DD-r²SCAN run on bixbyite Y2O3, Co_Y defect, on the Y site with 6 O neighbours at a mean 2.28 Å, net spin 3 μB at charge +1 and 4 μB at charge 0, in a metastable form at charge +1 (remark: the same atoms are lower as another defect; the host also self-traps holes; such values missed their lab check) finished: vertical emission energy if radiative (hole capture at charge 0) = 0.15 eV, vertical photoionization energy (hole release from charge +1) = 2.16 eV
DD-r²SCAN run on 4H-SiC (P63mc), Ru_i defect, net spin 0 μB at charge 0 and 1 μB at charge -1 (remark: one charge is never the lowest (negative U); such values missed their lab check) finished: vertical emission energy if radiative (electron capture at charge 0) = 0.43 eV, vertical photoionization energy (electron release from charge -1) = 1.78 eV, vertical emission energy if radiative (hole capture at charge -1) = 1.72 eV, vertical photoionization energy (hole release from charge 0) = 3.07 eV
HISS run on alpha-quartz SiO2 (P3221), F_O-S_O associate, net spin 1 μB at charge 0 and 0 μB at charge -1, in a metastable form at charge 0 (remark: it has rearranged away from the named sites; one charge is never the lowest (negative U); such values missed their lab check) finished: vertical emission energy if radiative (electron capture at charge 0) = 0.28 eV, vertical photoionization energy (electron release from charge -1) = 5.82 eV, vertical emission energy if radiative (hole capture at charge -1) = 3.16 eV, vertical photoionization energy (hole release from charge 0) = 8.69 eV
DD-r²SCAN run on rutile (TiO2), Pd_Ti defect, net spin 0 μB at charge 0 and 1 μB at charge -1 (remark: depends on the cell's size; such values missed their lab check) finished: vertical emission energy if radiative (electron capture at charge 0) = 0.71 eV, vertical photoionization energy (electron release from charge -1) = 2.57 eV
HISS run on sapphire (Al2O3), Au_Al defect, net spin 1 μB at charge +1 and 2 μB at charge 0 (remark: such values missed their lab check) finished: vertical emission energy if radiative (electron capture at charge +1) = 4.88 eV, vertical photoionization energy (electron release from charge 0) = 7.97 eV, vertical emission energy if radiative (hole capture at charge 0) = 1.48 eV, vertical photoionization energy (hole release from charge +1) = 4.56 eV
HISS run on wurtzite GaN (P63mc), Li_Ga-Sc_Ga associate, net spin 2 μB at charge 0 and 1 μB at charge -1 (remark: the spin is unsure; such values missed their lab check) finished: vertical emission energy if radiative (electron capture at charge 0) = 2.18 eV, vertical photoionization energy (electron release from charge -1) = 3.82 eV, vertical emission energy if radiative (hole capture at charge -1) = 0.24 eV, vertical photoionization energy (hole release from charge 0) = 1.88 eV
HISS run on tetragonal ZrSiO4 (I41/amd), N_O defect, net spin 0 μB at charge +5 and 1 μB at charge +4, in a metastable form at charge +4 (remark: it has rearranged away from the named sites; the same atoms are lower as another defect; an unsure charge correction; such values missed their lab check) finished: vertical emission energy if radiative (electron capture at charge +5) = 4.17 eV, vertical photoionization energy (hole release from charge +5) = 3.24 eV
r²SCAN run on monoclinic ZrO2 (P21/c), Bi_Zr defect, net spin 1 μB at charge 0 and 0 μB at charge -1 (remark: one charge is never the lowest (negative U); the host also self-traps holes; such energies were too low in their lab check) finished: vertical emission energy if radiative (hole capture at charge -1) = 0.52 eV, vertical photoionization energy (hole release from charge 0) = 2.09 eV